Compound, Case, Method, Remark, Result
"1L In₂S₂Se (α-In₂Se₃ prototype, bottom→top S-In-S-In-Se)", "relaxed starting from the polar arrangement, bottom metal 4-fold, top metal 6-fold coordinated", r²SCAN+rVV10, not checked against measurements; another form is lower than the polar one, VBM at Γ relative to the vacuum level above -6.608 eV; E_CBM(Γ) − E_vac (top side) -5.712 eV
6-layer MoS₂ in AbA BcB CaC BcB CaC BcB stacking, "anion positions in capital letters, lowest atomic plane first", DFT-LDA, not checked against measurements, valence band maximum with respect to the top-surface vacuum level -5.356 eV; E_CBM − E_vac (top side) -4.582 eV
a bilayer of GaSe-type GaInS2 (S-In-Ga-S from the bottom) on HfSe2 in AbC BaaB stacking, "sites lettered from the bottom, anions in capitals, strained to a common lattice", rev-vdW-DF2 with spin-orbit coupling, not checked against measurements, VBM at Γ relative to the vacuum level above -5.229 eV; layer-projected weight of the valence band maximum (VBM) on layer 1 from the bottom 100 %; layer-projected weight of the valence band maximum (VBM) on layer 2 from the bottom 0.00 %; energy of the conduction band bottom at M with the top-side vacuum level set to zero -4.937 eV; proportion of the conduction-band-edge state localised in layer 1 from the bottom 99 %; proportion of the conduction-band-edge state localised in layer 2 from the bottom 1 %
bilayer of BiTeBr (Br-Bi-Te from the bottom) on BiTeBr (Te-Bi-Br from the bottom) in AbC AbC stacking, "anion positions in capital letters, lowest atomic plane first", rev-vdW-DF2, not checked against measurements, valence band maximum with respect to the top-surface vacuum level -5.854 eV; E_CBM − E_vac (top side) -4.327 eV
bilayer of WSiGeN4 (N-Si-N-W-N-Ge-N from the bottom) in AbBcBbA CaAbAaC stacking, "anion positions in capital letters, lowest atomic plane first", r²SCAN+rVV10, not checked against measurements, VBM at Γ relative to the vacuum level above -5.554 eV; layer-projected weight of the valence band maximum (VBM) on layer 1 from the bottom 2 %; layer-projected weight of the valence band maximum (VBM) on layer 2 from the bottom 98 %; CBM at K vs. vacuum (top surface) -4.394 eV; proportion of the conduction-band-edge state localised in layer 1 from the bottom 100 %; proportion of the conduction-band-edge state localised in layer 2 from the bottom 0.00 %
an antiparallel bilayer of MgI2 in AbC AcB stacking, "sites lettered from the bottom, anions in capitals", optB86b-vdW, not checked against measurements, valence band maximum with respect to the top-surface vacuum level -6.480 eV; E_CBM − E_vac (top side) -2.929 eV
"an SnS-type monolayer of SnGeSeTe (Ge and Se above, Sn and Te below)", relaxed from a polar start, r²SCAN+rVV10, not checked against measurements; another form is lower than the polar one, "VBM vs. top-side vacuum level at fractional position 0.80 along Γ–X, counted from Γ -4.756 eV; CBM at Y vs. vacuum (top surface) -3.766 eV"
1L AgAlP₂Se₆ (CuInP₂S₆ prototype), "polarization up, relaxed from polar initial positions", r2SCAN meta-GGA, not checked against measurements; it has no polar well, valence band maximum with respect to the top-surface vacuum level -5.720 eV; E_CBM − E_vac (top side) -3.862 eV
6-layer WS₂ multilayer stacked AbA BcB CaC AbA CaC AbA from the bottom up, "anion positions in capital letters, lowest atomic plane first", DFT-LDA, not checked against measurements, valence band maximum with respect to the top-surface vacuum level -5.316 eV; E_CBM − E_vac (top side) -4.430 eV
4L GaS (AbbA/CaaC/AbbA/BccB), "anion positions in capital letters, lowest atomic plane first", r²SCAN+rVV10, not checked against measurements, "E_VBM − E_vac (top-side vacuum, k at 0.03 of Γ→K) -5.973 eV; layer-projected weight of the valence band maximum (VBM) on layer 1 from the bottom 13 %; layer-projected weight of the valence band maximum (VBM) on layer 2 from the bottom 36 %; layer-projected weight of the valence band maximum (VBM) on layer 3 from the bottom 37 %; layer-projected weight of the valence band maximum (VBM) on layer 4 from the bottom 14 %; energy of the conduction band bottom at M with the top-side vacuum level set to zero -3.894 eV"
a bilayer of MoSSe (Se-Mo-S from the bottom) on MoSSe (S-Mo-Se from the bottom) in AbA BcB stacking, "under a vertical pressure of 2 GPa, sites lettered from the bottom, anions in capitals", HSE06 on r²SCAN+rVV10 geometries, not checked against measurements, VBM at Γ relative to the vacuum level above -6.210 eV; layer-projected weight of the valence band maximum (VBM) on layer 1 from the bottom 45 %; layer-projected weight of the valence band maximum (VBM) on layer 2 from the bottom 55 %; CBM at K vs. vacuum (top surface) -4.489 eV; proportion of the conduction-band-edge state localised in layer 1 from the bottom 100 %; proportion of the conduction-band-edge state localised in layer 2 from the bottom 0.00 %
6-layer stack of BN in Ab Bc Ab Bc Ca Bc stacking, "anion positions in capital letters, lowest atomic plane first", r²SCAN+rVV10, not checked against measurements, valence band edge Ev(K) relative to the vacuum above the top surface -5.967 eV; layer-projected weight of the valence band maximum (VBM) on layer 1 from the bottom 98 %; layer-projected weight of the valence band maximum (VBM) on layer 2 from the bottom 0.00 %; layer-projected weight of the valence band maximum (VBM) on layer 3 from the bottom 2 %; layer-projected weight of the valence band maximum (VBM) on layer 4 from the bottom 0.00 %; layer-projected weight of the valence band maximum (VBM) on layer 5 from the bottom 0.00 %